Computed values

double-layer MoSSe with AbA BcB stacking order and Se-terminated outer surfaces (planes Se, Mo, S, S, Mo, Se) (stacking read from the bottom up, capitals denote anions, electrostatically doped in a symmetric double-gate geometry, carrier temperature 300 K, ions clamped) was studied in LDA (remark: not checked against measurements), where its fraction of carriers in layer 1 from the bottom at an electron density of 0.3×10¹³ cm⁻² equals 0.65, its fraction of carriers in layer 2 from the bottom at an electron density of 0.3×10¹³ cm⁻² equals 0.35, its fraction of carriers in layer 1 from the bottom at an electron density of 1×10¹³ cm⁻² equals 0.64, its fraction of carriers in layer 2 from the bottom at an electron density of 1×10¹³ cm⁻² equals 0.36, its fraction of carriers in layer 1 from the bottom at an electron density of 3×10¹³ cm⁻² equals 0.61 and its fraction of carriers in layer 2 from the bottom at an electron density of 3×10¹³ cm⁻² equals 0.39.
Ga on Si's site at the intrinsic stacking fault on (111) in Si [Fd-3m] (charge -1) was studied in HSE06 on r2SCAN geometries (VASP) (remark: not checked against measurements; may be wrong, to judge by measurements), where its segregation energy at the site closest to the fault plane (negative = bound) equals -0.039 eV.